{"compound": "BaMgO₂ (barium magnesium oxide)", "space_group": "P4/nmm", "method": "rigid-ion Morse (force field)", "lowest optical phonon at the zone centre (negative if imaginary) [cm⁻¹]": 63.02}
{"compound": "Mn₇Al₂ intermetallic", "space_group": "P3̄m1", "method": "PET-OMat-S (machine-learned potential)", "lowest optical phonon at the zone centre (negative if imaginary) [cm⁻¹]": 129.4}
{"compound": "C₇H₈O₂Te", "space_group": "P1̄", "system": "at 2 GPa", "method": "r2SCAN+D3(BJ)", "lowest optical phonon at the zone centre (negative if imaginary) [cm⁻¹]": 39.97}
{"compound": "ordered V₃Sn₀.₅Ge₀.₅", "space_group": "Pm3̄", "method": "DFT (PBEsol)", "lowest optical phonon at the zone centre (negative if imaginary) [cm⁻¹]": 119.6}
{"compound": "Pb₂ZnF₆ (lead zinc fluoride)", "space_group": "I4/mmm", "method": "SevenNet-l3i5 (machine-learned potential)", "lowest optical phonon at the zone centre (negative if imaginary) [cm⁻¹]": -60.61}
{"compound": "UNi₄Al intermetallic", "space_group": "F4̄3m", "system": "+1% (001) biaxial strain", "method": "MACE-MPA-0 (machine-learned potential)", "lowest optical phonon at the zone centre (negative if imaginary) [cm⁻¹]": 48.97}
{"compound": "Co₂IrNi₃Ga₂ intermetallic", "space_group": "P4̄m2", "method": "DFT (PBEsol)", "lowest optical phonon at the zone centre (negative if imaginary) [cm⁻¹]": 115.0}
{"compound": "cubic ZrBaO₃", "lab value": "electronic permittivity = 4", "method": "DFT (PBEsol)", "lowest optical phonon at the zone centre (negative if imaginary) [cm⁻¹]": 88.22, "mean electronic relative permittivity": 4.933, "long-wavelength refractive index (mean over directions)": 2.221, "birefringence (extraordinary less ordinary index)": 0.000}
{"compound": "VNi intermetallic", "space_group": "P4/mmm", "method": "MACE-MPA-0 (machine-learned potential)", "lowest optical phonon at the zone centre (negative if imaginary) [cm⁻¹]": 136.3}
{"compound": "Mg₃CrN₄ (magnesium chromium nitride)", "space_group": "C2/m", "method": "MACE-MPA-0 (machine-learned potential)", "lowest optical phonon at the zone centre (negative if imaginary) [cm⁻¹]": 111.3}
{"compound": "CsRbPdSi2", "space_group": "P3m1", "method": "DFT (r2SCAN)", "lowest optical phonon at the zone centre (negative if imaginary) [cm⁻¹]": 19.14}
{"compound": "Cu2MnSnS4", "space_group": "Aem2", "method": "SevenNet-l3i5 (machine-learned potential)", "lowest optical phonon at the zone centre (negative if imaginary) [cm⁻¹]": 38.57}